Simulation summary

When AgInSe$_2$ (silver indium selenide) [P3m1] is calculated with r2SCAN+rVV10, the reflectance at a wavelength of 450 nm is 30 %, the reflectance at a wavelength of 550 nm is 25 %, the reflectance at a wavelength of 633 nm is 24 % and the reflectance at a wavelength of 650 nm is 23 %. We ran r2SCAN on NiZr$_2$Sb$_2$ [P6$_3$/mmc] and found that its reflectance at a wavelength of 450 nm is 46 %, its reflectance at a wavelength of 550 nm is 49 %, its reflectance at a wavelength of 633 nm is 47 % and its reflectance at a wavelength of 650 nm is 47 %. We ran r2SCAN on Ga$_2$Ta$_3$N [P4$_1$32] and found that its reflectance at a wavelength of 450 nm is 49 %, its reflectance at a wavelength of 550 nm is 54 %, its reflectance at a wavelength of 633 nm is 52 % and its reflectance at a wavelength of 650 nm is 52 %. We ran r2SCAN on Ga$_2$RhNiSr [I$\bar{4}$m2] and found that its reflectance at a wavelength of 450 nm is 50 %, its reflectance at a wavelength of 550 nm is 55 %, its reflectance at a wavelength of 633 nm is 58 % and its reflectance at a wavelength of 650 nm is 58 %. When Al$_4$CoBa [Pmma] is calculated with r2SCAN, the reflectance at a wavelength of 450 nm is 49 %, the reflectance at a wavelength of 550 nm is 50 %, the reflectance at a wavelength of 633 nm is 49 % and the reflectance at a wavelength of 650 nm is 49 %. When Ga$_4$Pd$_2$CaSr [Amm2] is calculated with r2SCAN, the reflectance at a wavelength of 450 nm is 51 %, the reflectance at a wavelength of 550 nm is 49 %, the reflectance at a wavelength of 633 nm is 59 % and the reflectance at a wavelength of 650 nm is 61 %. When Mn2Al [Cmcm] is calculated with r2SCAN, the reflectance at a wavelength of 450 nm is 50 %, the reflectance at a wavelength of 550 nm is 53 %, the reflectance at a wavelength of 633 nm is 52 % and the reflectance at a wavelength of 650 nm is 52 %. When V$_2$LaGe$_2$ [I4/mmm] is calculated with r2SCAN, the reflectance at a wavelength of 450 nm is 44 %, the reflectance at a wavelength of 550 nm is 50 %, the reflectance at a wavelength of 633 nm is 49 % and the reflectance at a wavelength of 650 nm is 49 %. When Al$_2$Ir$_2$Sr [I4/mmm] is calculated with r2SCAN, the reflectance at a wavelength of 450 nm is 58 %, the reflectance at a wavelength of 550 nm is 60 %, the reflectance at a wavelength of 633 nm is 57 % and the reflectance at a wavelength of 650 nm is 55 %. We ran r2SCAN on Sr3Au4Zn2 [C2/m] and found that its reflectance at a wavelength of 450 nm is 55 %, its reflectance at a wavelength of 550 nm is 55 %, its reflectance at a wavelength of 633 nm is 55 % and its reflectance at a wavelength of 650 nm is 55 %. We ran r2SCAN on IrRh$_5$ [Cmmm] and found that its reflectance at a wavelength of 450 nm is 77 %, its reflectance at a wavelength of 550 nm is 82 %, its reflectance at a wavelength of 633 nm is 82 % and its reflectance at a wavelength of 650 nm is 82 %. We ran r2SCAN on CuCa$_4$ [C2/m] and found that its reflectance at a wavelength of 450 nm is 60 %, its reflectance at a wavelength of 550 nm is 74 %, its reflectance at a wavelength of 633 nm is 78 % and its reflectance at a wavelength of 650 nm is 78 %. When AgZr$_6$As$_2$ [P$\bar{6}$2m] is calculated with r2SCAN, the reflectance at a wavelength of 450 nm is 48 %, the reflectance at a wavelength of 550 nm is 55 %, the reflectance at a wavelength of 633 nm is 57 % and the reflectance at a wavelength of 650 nm is 56 %. When BiAu$_4$Sb [F$\bar{4}$3m] is calculated with r2SCAN, the reflectance at a wavelength of 450 nm is 57 %, the reflectance at a wavelength of 550 nm is 53 %, the reflectance at a wavelength of 633 nm is 51 % and the reflectance at a wavelength of 650 nm is 51 %. When Ir$_2$CaSi$_2$ [I4/mmm] is calculated with r2SCAN, the reflectance at a wavelength of 450 nm is 40 %, the reflectance at a wavelength of 550 nm is 44 %, the reflectance at a wavelength of 633 nm is 48 % and the reflectance at a wavelength of 650 nm is 49 %. We ran r2SCAN on HfSc$_3$As$_4$ [Cmmm] and found that its reflectance at a wavelength of 450 nm is 42 %, its reflectance at a wavelength of 550 nm is 40 %, its reflectance at a wavelength of 633 nm is 37 % and its reflectance at a wavelength of 650 nm is 37 %.